First-principles data

crystal	symmetry	system	method	result
Cu2CdSnTe2S2	Fmm2	-	r2SCAN+rVV10	shear modulus 21 GPa; Young's modulus 57 GPa
In3AsSe3	Pm	(11-1) surface	r2SCAN+rVV10	surface energy 0.55 J/m²
FeCo11	P-3m1	-	DFT (r2SCAN)	formation energy -0.01 eV per atom
Mn3H13P7O17	P1	-	r2SCAN+U+rVV10	shear modulus 7 GPa; Young's modulus 16 GPa
Cs2Rb3Sr2Ta2O8F3	C2	barium on the rubidium site	the study of a defect in HSE06 (with r2SCAN's lattice and size correction)	defect's deepest level by HSE06, from the nearer band edge 0.33 eV; dopant donor level below the conduction-band bottom, by HSE06 0.33 eV
Hg3In2Te2O12	Pn-3	-	r2SCAN+rVV10	formation energy -1.10 eV per atom
Cs2K2MgIn2As4	Pbcm	-	r2SCAN+rVV10	shear modulus 10 GPa; Young's modulus 27 GPa
Mg2Sc2SbN5	P-1	-	hybrid DFT (HSE06)	calculated least direct gap 3.07 eV; calculated band gap with spin-orbit coupling 2.91 eV
TaW2In	P4/nmm	-	r2SCAN+rVV10	density 15.08 g/cm³; energy above competing phases 207 meV/atom; cohesive energy 6.80 eV/atom; states at Fermi level 0.73 per eV per atom
SrCaScGaO5	Cm	-	HSEsol	calculated band gap 4.50 eV
Ca7Mn8Si17O48	P1	-	r2SCAN+U	shear modulus 51 GPa; Young's modulus 129 GPa
Ba32OTe31	R3m	-	r2SCAN+rVV10	volume 43.0 Å³ per atom